Calculated properties

NiCo<sub>5</sub>Ge<sub>3</sub> (P6<sub>3</sub>/mcm, No. 193), at 2 GPa by GGA-PBEsol -> density of states N(E) averaged over approximately E<sub>F</sub> ± 0.4 eV 1.073 states/eV per atom, spin polarization around the Fermi energy -15.90 %, largest local magnetic moment (spin contribution) 0.475 Bohr magnetons
Ti3Co5Al4 (Pmm2) by LDA -> density of states N(E) averaged over approximately E<sub>F</sub> ± 0.4 eV 0.758 states/eV per atom, spin polarization around the Fermi energy -3.87 %, largest local magnetic moment (spin contribution) 0.235 Bohr magnetons
HfZrV<sub>6</sub>Ge<sub>4</sub> (Amm2, No. 38), in the unit cell of HfZrTi<sub>6</sub>Ge<sub>4</sub> by HISS -> density of states N(E) averaged over approximately E<sub>F</sub> ± 0.4 eV 0.310 states/eV per atom
TaNbB<sub>4</sub> (Pmmm, No. 47) by GGA-PBEsol (remark: doubtful) -> density of states N(E) averaged over approximately E<sub>F</sub> ± 0.4 eV 0.313 states/eV per atom
Ag<sub>3</sub>GeS<sub>4</sub> (Pmn2<sub>1</sub>, No. 31), under uniaxial strain of +1% in the [001] direction by r2SCAN-L -> density of states N(E) averaged over approximately E<sub>F</sub> ± 0.4 eV 0.619 states/eV per atom
NbMo<sub>2</sub>SiC<sub>4</sub> (P3m1, No. 156), P3m1 ordering, 40% unlike pairs by r²SCAN -> density of states N(E) averaged over approximately E<sub>F</sub> ± 0.4 eV 0.541 states/eV per atom, energy relative to the P3m1 ordering with 20% unlike pairs 22.14 meV/atom
Y<sub>4</sub>CSeS (Imma, No. 74) by MS-B86bl -> density of states N(E) averaged over approximately E<sub>F</sub> ± 0.4 eV 0.502 states/eV per atom
PdPt<sub>3</sub>Si<sub>4</sub> (P-1, No. 2), uniaxial [100] strain of -4.5%, laterally clamped by HSE -> density of states N(E) averaged over approximately E<sub>F</sub> ± 0.4 eV 0.189 states/eV per atom, E<sub>strained</sub> − E<sub>unstrained</sub> 31.32 meV/atom, uniaxial stress (tension positive) -15.92 GPa
Zr3PdSi3 (C2/m), +4.5% biaxial strain in the (001) plane, other dimensions held by r²SCAN -> density of states N(E) averaged over approximately E<sub>F</sub> ± 0.4 eV 0.461 states/eV per atom, E<sub>strained</sub> − E<sub>unstrained</sub> 71.69 meV/atom, mean in-plane normal stress in the tension-positive convention 13.26 GPa
CoIr3Ge2 (P3m1) by GGA-PBEsol -> density of states N(E) averaged over approximately E<sub>F</sub> ± 0.4 eV 0.682 states/eV per atom, spin polarization around the Fermi energy -26.70 %, largest local magnetic moment (spin contribution) 1.253 Bohr magnetons
Cr<sub>4</sub>SbP<sub>7</sub> (P1, No. 1), at 10 GPa by mTASK -> density of states N(E) averaged over approximately E<sub>F</sub> ± 0.4 eV 0.287 states/eV per atom
Ca<sub>4</sub>Hf<sub>3</sub>RuO<sub>12</sub> (P4/mmm, No. 123) by GGA-PBEsol -> density of states N(E) averaged over approximately E<sub>F</sub> ± 0.4 eV 0.169 states/eV per atom, spin polarization around the Fermi energy -11.32 %, largest local magnetic moment (spin contribution) 1.254 Bohr magnetons
Sb<sub>2</sub>AsTe (C2/m, No. 12), +4.5% [010]/[100] shear strain by LDA -> density of states N(E) averaged over approximately E<sub>F</sub> ± 0.4 eV 0.572 states/eV per atom
Ni8AuInSn2 (P3m1), at 4 GPa by AM05 -> density of states N(E) averaged over approximately E<sub>F</sub> ± 0.4 eV 0.909 states/eV per atom
La2CoSn (Pnma) by GGA-PBEsol -> density of states N(E) averaged over approximately E<sub>F</sub> ± 0.4 eV 1.038 states/eV per atom, spin polarization around the Fermi energy -11.88 %, largest local magnetic moment (spin contribution) 0.685 Bohr magnetons
HfZr6In (Amm2) by N12 -> density of states N(E) averaged over approximately E<sub>F</sub> ± 0.4 eV 1.258 states/eV per atom
V2PdCuS4 (P312) by GGA-PBEsol -> density of states N(E) averaged over approximately E<sub>F</sub> ± 0.4 eV 0.452 states/eV per atom
C₁₂H₈Br₂AuN₄ (P-1, no. 2) by PBEsol+D3 (remark: doubtful: the average over energy may be far from the value at the Fermi level itself, and can even change the other way) -> density of states N(E) averaged over approximately E<sub>F</sub> ± 0.4 eV 0.105 states/eV per atom
TaMo<sub>4</sub>S<sub>6</sub>Se<sub>4</sub> (P3m1, No. 156) by rev-vdW-DF2 -> density of states N(E) averaged over approximately E<sub>F</sub> ± 0.4 eV 0.488 states/eV per atom
Au<sub>8</sub>In<sub>2</sub>Bi (P-1, No. 2) by r²SCAN -> density of states N(E) averaged over approximately E<sub>F</sub> ± 0.4 eV 0.303 states/eV per atom
Ag5Cu2Au (P1) by GGA-PBEsol -> density of states N(E) averaged over approximately E<sub>F</sub> ± 0.4 eV 0.282 states/eV per atom, ΔE vs. Pmm2 order 13.03 meV/atom
Nb<sub>10</sub>Si<sub>6</sub>C (P-31m, No. 162) by vdW-DF3-opt1 -> density of states N(E) averaged over approximately E<sub>F</sub> ± 0.4 eV 0.485 states/eV per atom
Zr<sub>3</sub>CrSe<sub>8</sub> (P-3m1, No. 164) by LDA -> density of states N(E) averaged over approximately E<sub>F</sub> ± 0.4 eV 0.366 states/eV per atom, spin polarization around the Fermi energy 49.41 %, largest local magnetic moment (spin contribution) 2.820 Bohr magnetons
TaV<sub>2</sub>Ni<sub>6</sub>Zn<sub>3</sub> (Cmmm, No. 65) by r2SCAN+rVV10 -> density of states N(E) averaged over approximately E<sub>F</sub> ± 0.4 eV 0.611 states/eV per atom
PtNi<sub>2</sub>Al<sub>3</sub> (P4/mmm, No. 123), in the unit cell of MnNi<sub>2</sub>Al<sub>3</sub> by LDA -> density of states N(E) averaged over approximately E<sub>F</sub> ± 0.4 eV 0.407 states/eV per atom
Al<sub>8</sub>N<sub>2</sub>P<sub>4</sub>SbAs (Amm2, No. 38), under uniaxial strain of -1.5% in the [001] direction by HSE -> density of states N(E) averaged over approximately E<sub>F</sub> ± 0.4 eV 0.026 states/eV per atom
Cu<sub>2</sub>Sc<sub>3</sub>AlO<sub>8</sub> (R-3m, No. 166) by GGA-PBEsol -> density of states N(E) averaged over approximately E<sub>F</sub> ± 0.4 eV 0.571 states/eV per atom, spin polarization around the Fermi energy -64.76 %, largest local magnetic moment (spin contribution) 0.601 Bohr magnetons
Pd<sub>2</sub>Au<sub>5</sub>AgHg (P-1, No. 2), P-1 ordering, 0% unlike pairs by r2SCAN-L -> density of states N(E) averaged over approximately E<sub>F</sub> ± 0.4 eV 0.326 states/eV per atom
Ni8B3C (P422), +1.2% biaxial strain in the (110) plane by HSE -> density of states N(E) averaged over approximately E<sub>F</sub> ± 0.4 eV 0.359 states/eV per atom, E<sub>strained</sub> − E<sub>unstrained</sub> 3.047 meV/atom, mean in-plane normal stress in the tension-positive convention 4.792 GPa
Nb<sub>3</sub>VCr<sub>2</sub>Co<sub>2</sub> (Cmmm, No. 65) by HSE12s -> density of states N(E) averaged over approximately E<sub>F</sub> ± 0.4 eV 0.508 states/eV per atom
In<sub>2</sub>Ga<sub>2</sub>ZnCuO<sub>8</sub> (Pm, No. 6), under uniaxial strain of +2% in the [010] direction by LDA -> density of states N(E) averaged over approximately E<sub>F</sub> ± 0.4 eV 0.170 states/eV per atom, spin polarization around the Fermi energy -69.47 %, largest local magnetic moment (spin contribution) 0.579 Bohr magnetons
Nb<sub>3</sub>Mn<sub>5</sub>Co<sub>3</sub>Zn (P3m1, No. 156) by optB88-vdW -> density of states N(E) averaged over approximately E<sub>F</sub> ± 0.4 eV 1.188 states/eV per atom, spin polarization around the Fermi energy -3.11 %, largest local magnetic moment (spin contribution) 0.671 Bohr magnetons